Calculated properties

CaGa2 (space group P63/mmc), +2% biaxial strain in the (0001) plane by PET-OMat-S (machine-learned potential) (remark: without LO-TO splitting) -> ω_max(Γ) 223 cm^-1